Calculated properties

BaO3 in Aea2; SevenNet-0+D3(BJ) (machine-learned potential); mean atomic volume: 17.0 Å³ per atom
SrAgSi in P63/mmc; optB86b-vdW; calculated bandgap energy: 0.00 eV
NiCo2Al3 in P4/mmm; PBEsol; lowest zone-center optical phonon frequency (negative if imaginary): 161.7 cm⁻¹
BeCu2SnSeS3 in P1, at p = 5 GPa; PET-MAD-S 1.6 (machine-learned potential) (remark: without LO-TO splitting); ω_max(Γ): 562 cm⁻¹